Computed values

Q: What does r2SCAN+rVV10 give for tetragonal La2Sb3Te (P-4m2, #115)?
A: The volumetric mass density is 6.88 g cm⁻³, the cohesive energy per atom is 4.21 eV per atom and the D(EF) is 0.67 per eV per atom.

Task: estimate the DFT (r2SCAN) result for tetragonal LaScCu2 (P4/mmm, #123).
Answer: volumetric mass density 6.41 g cm⁻³, energy above the convex hull of competing phases 42 meV per atom, cohesive energy per atom 4.11 eV per atom and D(EF) 0.75 per eV per atom

Task: estimate the r2SCAN+rVV10 result for trigonal InGaS3 (P-3m1, #164).
Answer: volumetric mass density 4.17 g cm⁻³, energy above the convex hull of competing phases 36 meV per atom and cohesive energy per atom 3.75 eV per atom

Task: estimate the r2SCAN+rVV10 result for tetragonal AcAgTe2 (P-42_1m, #113).
Answer: volumetric mass density 6.78 g cm⁻³, energy above the convex hull of competing phases 126 meV per atom and cohesive energy per atom 4.12 eV per atom